First-principles data

[DFT-r2SCAN] h-BN in P63/mmc, B on N's site next to interstitial H, at the measured lattice, charge 0, Cs symmetry, atom: the defect's H, with 2 B as neighbours: B–H–B bond angle = 80 °